Calculated properties

ZrNbSiGe (Pmm2), at 3 GPa; LDA; largest Ge–ligand distance in the first coordination shell: 3.273 Å; change in cell volume: -2.033 %